First-principles data

* Mg2CdO3 (space group Immm), -1.5% biaxial strain in the (001) plane: PBEsol calculated electronic band gap 1.75 eV
* orthorhombic TiCoPtAl (space group No. 47): MACE-MPA-0 (machine-learned potential) average volume per atom 13.9 Å^3/atom